Computed values

Ruddlesden-Popper Ba2ZrO4 (space group I4/mmm, tetragonal); B3LYP; computed widest DOS gap near the Fermi level E_F 4.992 eV; computed HOMO-LUMO gap 4.992 eV
Tl2GeSe3 (space group P-1), As substituting for Se (site 2 of 3), 1 in 18; r2SCAN; computed widest DOS gap near the Fermi level E_F 1.078 eV; computed HOMO-LUMO gap 0.000 eV; vs lab value: undoped Tl2GeSe3 (triclinic, P-1): band gap = 1.7 eV